Within transition-state theory on r2SCAN+rVV10, the reaction N-H* + MoCp2H2 → N-MoH2(C5H5)* + CpH (MoCp2H2 = bis(cyclopentadienyl)dihydridomolybdenum) at a full inhibitor layer of acetic acid (bound by AcOH + NH2* → C2H3O2* + NH3; 4.3 per nm²) on a-Si3N4 surface bearing 4.3 NH2 groups and 4.3 NH groups per nm² (A = 1.16 nm², P = 10 Pa) (remark: not checked against measurements; from a constrained structure, not a true saddle; its edge-sharing tetrahedra may be unusually reactive; one patch of a glass that a learned potential made; the slab has a lower form; with estimated vibrations) is found to have a log10 of the attempt frequency for reaction from the adsorbed state in s⁻¹ at 250 °C of 11.5 and a log10[k(250 °C)/s⁻¹] for the adsorbed precursor state reacting of -19.9.
Tricarbonyl(trimethylenemethane)ruthenium adsorbed on a full inhibitor layer of (dimethylamino)dimethyl(3,3,3-trifluoropropyl)silane (bound by SiMe2(C2H4CF3)(NMe2) + H* → SiC5H10F3* + C2H7N; 2.1 per nm²) on amorphous SiO2 surface bearing 4.1 OH groups per nm² (cell footprint 1.45 nm²) was studied in ωB97M-V//r2SCAN+rVV10 (remark: not checked against measurements; one patch of a glass that a learned potential made; the slab has a lower form), where its molecular adsorption energy, E(surface + molecule) − E(surface) − E(molecule) equals -0.65 eV.
Within r2SCAN+rVV10, HfCl4 adsorbed on a full inhibitor layer of (dimethylamino)trimethylsilane (bound by SiMe3(NMe2) → SiC5H14N* + ½ H2; 2.2 per nm²) on bare Ru(10-10) (0.92 nm² cell) (remark: it binds more strongly between the inhibitors; r2SCAN+rVV10's magnetism here may be an artefact) is found to have a shortest distance from the molecule's Hf to an inhibitor's N of 2.38 angstrom, a vertical distance of the precursor's Hf above the undisturbed layer's highest heavy atom of 0.6 angstrom and a Bader charge of the adsorbate of -0.12 e.
The reaction O-H* + Ru(EtCp)2 → O-Ru(EtCp)* + EtCpH (Ru(EtCp)2 = bis(ethylcyclopentadienyl)ruthenium) at a full inhibitor layer of aniline (bound by aniline + OH* → C6H6N* + H2O; 3.8 per nm²), less one molecule per cell, on model ruthenium native oxide, disordered RuO2 on Ru(0001), OH density 3.8 per nm² (A = 1.57 nm², P = 10 Pa) was studied in transition-state theory on rev-vdW-DF2//r2SCAN+rVV10 (remark: not checked against measurements; its electronic state is in doubt; one patch of a glass that a learned potential made; with estimated vibrations), where its log10 of the site-normalized net reaction rate in s⁻¹ at 150 °C, with competing channels neglected equals -15.8, its log10 of the site-normalized net reaction rate in s⁻¹ at 250 °C, with competing channels neglected equals -13.1 and its log10 of the site-normalized net reaction rate in s⁻¹ at 350 °C, with competing channels neglected equals -11.3.